We ran r²SCAN on interstitial O atom in the vicinity of the a-Hf0.5Zr0.5O2/a-SiO2 interface (d = 5.8 Å from interface 2 into a-Hf0.5Zr0.5O2, bonding: 2 O (q = +2), 1 Hf + 2 Zr (q = -2), E_F = VBM of a-Hf0.5Zr0.5O2, reference: molecular O2) (remark: one site in one model; not checked against measurements) and found that its formation energy (charge 0) is 0.77 eV.
When Sn on Zn's site near the interface of amorphous Al2O3 on amorphous InGaZn4O7 (1.4 Å into the amorphous InGaZn4O7 from interface 2, at a site bonded to 4 O, Fermi level at the VBM of amorphous InGaZn4O7, against grey Sn and hcp Zn) is calculated with HISS (remark: one site in one model; includes a wider rearrangement of the stack; not converged with the cell's size; a hybrid's energy for a metal is a doubtful reference; not checked against measurements), the formation energy (charge +2) is -4.20 eV.
We ran optB88-vdW//rev-vdW-DF2 on Cu(dmap) adsorbed on Al-terminated θ-CuAl2(001) precovered with 10.9 O per nm² (1.83 nm² cell, dmap: 1-dimethylamino-2-propoxide) (remark: the same calculation in rev-vdW-DF2 missed its lab check on clean surfaces; the surface itself rearranges; the layer rearranges into a lower form than its reference) and found that its formation energy (against Cu(s), CH4(g), H2O(g), NH3(g) and H2(g)) is 2.29 eV.
When interstitial H near the interface of Hf0.5Zr0.5O2/SiO2 on Si(001) (0.7 Å into the amorphous SiO2 from interface 1, the upper (001) face of Si against SiO2, bonded to 2 Si at charge +1, bonded to 1 Si at charge -1, Fermi level at the VBM of Si, against H2 molecules) is calculated with HISS (remark: one site in one model; its depth differs with its charge; not checked against measurements), the formation energy (charge +1) is 0.34 eV.
We ran r2SCAN+rVV10//rev-vdW-DF2 on SiHI2 adsorbed on Si-terminated CoSi2(111) carrying 3.4 preadsorbed C2H5C5H4 per nm² (lateral cell area: 1.49 nm²) (remark: the same calculation in rev-vdW-DF2 missed its lab check on clean surfaces; the layer has a lower arrangement that the search missed) and found that its formation energy (against HI(g), SiH4(g) and H2(g)) is -1.76 eV.
We ran HSE06 on interstitial H near the interface of non-crystalline SiO2 on β-Ga2O3(-201) (5.2 Å into the β-Ga2O3 from interface 2, bonded to 1 O at charge +1, bonded to 2 Ga at charge -1, Fermi level at the VBM of β-Ga2O3, against H2 molecules) (remark: one site in one model; not checked against measurements) and found that its formation energy (charge -1) is 5.08 eV.
We ran r2SCAN+rVV10//rev-vdW-DF2 on CH2C(O)CCHC_ads on iridium (100) (remark: the same calculation in rev-vdW-DF2 missed its lab check) and found that its formation energy (against CH4(g), H2O(g) and H2(g)) is 5.17 eV.
When SiH2Cl adsorbed on Si-terminated IrSi(011) (b < a < c) precovered with 7.6 Si nm⁻² (lateral cell area: 1.57 nm²) is calculated with optB88-vdW//rev-vdW-DF2 (remark: the same calculation in rev-vdW-DF2 missed its lab check on clean surfaces), the formation energy (against SiH4(g), HCl(g) and H2(g)) is -1.65 eV and the change in adsorption energy from the clean surface (positive if weaker) is 0.67 eV.
We ran r²SCAN on interstitial H near the Al2O3/As-terminated GaAs(001) interface (8.8 Å into the GaAs from interface 1, the upper As-terminated (001) face of GaAs against Al2O3, bonded to 1 As + 1 Ga at charge +1, bonded to 1 Ga at charge -1, Fermi level at the VBM of GaAs, against H2 molecules) (remark: one site in one model; not checked against measurements) and found that its formation energy (charge +1) is 0.97 eV, its formation energy (charge 0) is 1.92 eV and its formation energy (charge -1) is 2.11 eV.
When F on O's site in amorphous InGaZnO4 (at an O site originally bonded to Ga at 1.83 Å, Zn at 1.93 Å, Zn at 1.96 Å, Fermi level at the conduction band minimum, against ½F2 and ½O2) is calculated with r²SCAN (remark: a learned potential made the glass; not checked against measurements; one site in one model; includes a lasting rearrangement of the glass), the formation energy (charge +1) is -1.68 eV.
We ran RPBE//rev-vdW-DF2 on Si-terminated tetragonal WSi2(112) with 9.6 H per nm² preadsorbed plus a further adsorbed H atom (lateral cell area: 1.24 nm²) (remark: the same calculation in rev-vdW-DF2 missed its lab check on clean surfaces; the layer rearranges into a higher form than its reference, and a lower one may exist) and found that its formation energy (against H2(g)) is 0.16 eV and its change in adsorption energy from the clean surface (positive if weaker) is 0.68 eV.
When an O monovacancy near the interface of Al2O3-capped, In-terminated InAs(001) (1.1 Å into the amorphous Al2O3 from interface 2, the lower cation-terminated (001) face of InAs against Al2O3, at a site bonded to 2 Al + 1 In, Fermi level at the VBM of InAs, against O2 molecules) is calculated with r²SCAN (remark: one site in one model; not converged with the cell's size; a lower structure may be missing; not checked against measurements), the formation energy (charge +2) is 3.58 eV.
We ran HSE06 on an O vacancy near the interface of orthorhombic HfO2(100) on amorphous SiO2 (2.1 Å into the amorphous SiO2 from interface 2, at a site bonded to 2 Si, Fermi level at the VBM of orthorhombic HfO2, against O2 molecules) (remark: one site in one model; not converged with the cell's size; not checked against measurements) and found that its formation energy (charge +2) is 2.13 eV.
When N on O's site in amorphous Ga-Zn oxide (Ga:Zn = 2:1) (at an O site originally bonded to Ga at 1.80 Å, Ga at 1.84 Å, Zn at 2.13 Å, Fermi level at the conduction band minimum, against ½N2 and ½O2) is calculated with r²SCAN (remark: a learned potential made the glass; not checked against measurements, and a related check on crystals missed; one site in one model), the formation energy (charge +1) is 5.49 eV and the formation energy (charge -1) is 3.35 eV.
When interstitial H atom in the vicinity of the a-Al2O3/a-SiO2 interface (3.0 Å from interface 1 in a-Al2O3, bonded to 1 O for q = +1 and to 2 Al for q = -1, E_F at the VBM of a-Al2O3, relative to H2 molecules) is calculated with HISS (remark: one site in one model; includes a wider rearrangement of the stack; the H stays a proton, with its electrons on the stack's own atoms; not checked against measurements), the formation energy (charge 0) is 1.65 eV.
When adsorbed AlH(CH3) on an Al3Sc(111) surface terminated by aluminum and scandium and already carrying 2.5 acetylacetonate ligands per square nanometer (2.03 nm² cell, acac: acetylacetonate) is calculated with r2SCAN+rVV10//rev-vdW-DF2 (remark: the same calculation in rev-vdW-DF2 missed its lab check on clean surfaces), the formation energy (against Al(s) and CH4(g)) is -0.51 eV.